## O vacancy in the interfacial region of orthorhombic Hf0.5Zr0.5O2(100) on amorphous Al2O3, o-Hf0.5Zr0.5O2, 2.1 Å from interface 2, 1×Hf + 2×Zr coordination
TASK results
remark: one site in one model; a metastable level in HSE06; the same calculation in HSE06 missed its lab check
(0/-1) charge transition level above the VBM of orthorhombic Hf0.5Zr0.5O2: 4.75 eV
(-1/-2) charge transition level above the VBM of orthorhombic Hf0.5Zr0.5O2: 4.72 eV

## NH-decorated O vacancy near the interface of orthorhombic Hf0.5Zr0.5O2(100) on an amorphous SiO2 layer, 0.3 Å deep in the o-phase Hf0.5Zr0.5O2, relative to interface 1
r2SCAN results
remark: one site in one model; a metastable level in HSE06; a nearby site is lower; a lower state of another sort isn't counted; includes a wider rearrangement of the stack; its depth differs with its charge; the same calculation in HSE06 missed its lab check
(+2/+1) charge transition level above the VBM of orthorhombic Hf0.5Zr0.5O2: 1.05 eV